Calculated properties

[LDA] PbGe4S2Se3 (R3m) (remark: doubtful: it includes the strain energy of another functional's geometry): ΔH_f = -0.38 eV per atom
[MACE-MPA-0 (machine-learned potential)] CaZr2Pt3 (P4/mmm): ΔH_f = -0.97 eV per atom
[r2SCAN] BaCaGa4O8 (Imm2), at p = 10 GPa: ε(0) = 9.5
[PET-OMat-S (machine-learned potential)] Ni8Ga (I4/mmm): mean atomic volume = 11.0 Å3/atom
[BLYP] MoNi2Al (P4/mmm): calculated band gap = 0.00 eV
[rVV10] Au4H4SeS3 (Cm), -0.8% equibiaxial strain in (100): lowest zone-center optical phonon frequency (negative if imaginary) = 35.50 cm⁻¹
[r2SCAN] Be3ZnS2Se2 (R3m), -4.5% equibiaxial strain in (0001): out-of-plane strain ε_⊥ for the (0001) orientation = 2.000 %
[mBEEF] InGa5BAs7 (R3m) (remark: doubtful: it includes the strain energy of another functional's geometry): ΔH_f = -0.25 eV per atom